Computed values

* I-42d AgInS2(101)/P63/mmc WSe2(0001) stack: r²SCAN+rVV10 separation work 0.266 J/m^2, shortest interfacial contact distance 3.10 Å, dipole potential step across the interface 0.289 eV
* C2/m In2Ge2O7(010)/P-3c1 Mg4Ta2O9(0001) stack: r²SCAN+rVV10 separation work 1.71 J/m^2, shortest interfacial contact distance 1.90 Å, dipole potential step across the interface 1.73 eV
* I41/amd YSi2(001)/Fm-3m TiN(100) stack: r²SCAN+rVV10 separation work 1.21 J/m^2, shortest interfacial contact distance 1.90 Å, junction contact potential 1.76 eV
* I-42d CaGeN2(001)/Ibam SiS2(010) stack: r²SCAN+rVV10 separation work 0.360 J/m^2, shortest interfacial contact distance 2.98 Å, dipole potential step across the interface 0.0719 eV
* Cmcm ZrSi2(021)/Pnnm CrB4(100) stack: r²SCAN+rVV10 separation work 3.70 J/m^2, shortest interfacial contact distance 2.13 Å, junction contact potential 1.13 eV
* R-3m Bi2Se3(0001) on Cmc21 HfGeTe4(010): r²SCAN+rVV10 separation work 0.194 J/m^2, shortest interfacial contact distance 3.36 Å, dipole potential step across the interface 0.194 eV
* Cmcm TiSi2(021)/Fd-3m Si(110) stack: r²SCAN+rVV10 (remark: this method failed a lab check: work of separation) separation work 2.23 J/m^2
* I4/mmm Bi2O2Se(101)/Pmn21 AgCu2PS4(010) stack: r²SCAN+rVV10 separation work 0.429 J/m^2, shortest interfacial contact distance 2.04 Å, dipole potential step across the interface -0.900 eV
* Immm Rb2PtS2(001)/P42/mnm SnO2(100) stack: r²SCAN+rVV10 separation work 0.716 J/m^2, shortest interfacial contact distance 2.74 Å, dipole potential step across the interface -4.12 eV
* Fm-3m Ag(100)/R-3m SrCN2(01-12) stack, coincidence cell 2: r²SCAN+rVV10 (remark: this method failed a lab check: work of separation) separation work 0.592 J/m^2
* Pnnm Pd2B(010)/Fm-3m TiN(100) stack: r²SCAN+rVV10 separation work 1.55 J/m^2, shortest interfacial contact distance 2.12 Å, junction contact potential 1.76 eV
* P63/mmc C(0001)/P312 SrGeTeO6(11-22) stack: r²SCAN+rVV10 (remark: this method failed a lab check: work of separation) separation work 0.240 J/m^2
* ZnO(10−10) with an Au(001) overlayer: r²SCAN+rVV10 (remark: this method failed a lab check: a work of adhesion's change between two substrates) ideal work of separation (W_sep) 1.26 J/m^2, min(W_sep, 2γ_metal) 1.26 J/m^2, equilibrium contact angle 95.6 °
* R-3m LaCuO2(01-12) on P-3m1 AgScSe2(10-12): r²SCAN+rVV10 separation work 0.990 J/m^2, shortest interfacial contact distance 2.00 Å, dipole potential step across the interface -1.84 eV
* Pn-3m Cu2O(110) on Fm-3m RbH(110): r²SCAN+rVV10 separation work 1.87 J/m^2, shortest interfacial contact distance 1.50 Å, dipole potential step across the interface 2.38 eV
* I4/mcm Ta5Ge3(211)/I41/a BaWO4(101) stack: r²SCAN+rVV10 (remark: this method failed a lab check: work of separation) separation work 1.11 J/m^2